Simulation summary

HgZnTe2 (P1), neutral Te vacancy (site 2 of 6), 24-atom cell
functional: HSE06 hybrid DFT
average outward displacement of the defect's nearest neighbors: -0.282 angstrom
maximum host-atom displacement: 2.344 angstrom

Sr2MgPoO6 (C2/m), neutral Sr vacancy, 30-atom cell
functional: r2SCAN meta-GGA
average outward displacement of the defect's nearest neighbors: 0.226 angstrom
maximum host-atom displacement: 0.255 angstrom

Ba3RuN3 (No. 176), neutral N monovacancy, cell size N_atoms = 28
functional: r2SCAN meta-GGA
average outward displacement of the defect's nearest neighbors: 0.237 angstrom
maximum host-atom displacement: 0.237 angstrom

Pb7SeTe6 (I4/mmm), neutral Pb-on-Te antisite (site 2 of 3), 28-atom cell
functional: r2SCAN meta-GGA
average outward displacement of the defect's nearest neighbors: 0.017 angstrom
maximum host-atom displacement: 0.227 angstrom

CaPdAu (No. 12), neutral Pd monovacancy, cell size N_atoms = 36
functional: r2SCAN meta-GGA
average outward displacement of the defect's nearest neighbors: -0.043 angstrom
maximum host-atom displacement: 0.057 angstrom

MoGa3 (No. 136), neutral Ga monovacancy (3-fold site), cell size N_atoms = 32
functional: r2SCAN meta-GGA
average outward displacement of the defect's nearest neighbors: 0.009 angstrom
maximum host-atom displacement: 0.146 angstrom

MgCd2S3 (No. 156), neutral S monovacancy (next to 4 Cd), cell size N_atoms = 24
functional: r2SCAN meta-GGA
average outward displacement of the defect's nearest neighbors: -0.358 angstrom
maximum host-atom displacement: 0.650 angstrom

Sc3AlN2 (No. 194), neutral Al monovacancy, cell size N_atoms = 48
functional: r2SCAN meta-GGA
average outward displacement of the defect's nearest neighbors: -0.003 angstrom
maximum host-atom displacement: 0.159 angstrom

Ir2CoPt (No. 160), neutral Co monovacancy, cell size N_atoms = 36
functional: r2SCAN meta-GGA
average outward displacement of the defect's nearest neighbors: 0.016 angstrom
maximum host-atom displacement: 0.074 angstrom

Y8GeAs4S3 (No. 166), neutral Y monovacancy (next to 3 As, 1 Ge and 2 S), cell size N_atoms = 32
functional: r2SCAN meta-GGA
average outward displacement of the defect's nearest neighbors: 0.013 angstrom
maximum host-atom displacement: 0.097 angstrom

In4Se3S (Pm), neutral S vacancy, 32-atom cell
functional: r²SCAN+D3(BJ)
average outward displacement of the defect's nearest neighbors: -0.278 angstrom
maximum host-atom displacement: 0.461 angstrom

La2ScZrAs4 (No. 10), neutral Zr monovacancy, cell size N_atoms = 32
functional: r2SCAN meta-GGA
average outward displacement of the defect's nearest neighbors: 0.088 angstrom
maximum host-atom displacement: 0.102 angstrom